Simulation summary

## PtPdEuAs₂ [P4/nmm], -3% (001) biaxial strain
PBE results
largest spin moment on one atom: 6.493 μB
energy relative to the unstrained cell: 8.002 meV/atom
mean in-plane stress, positive in tension: -1.486 GPa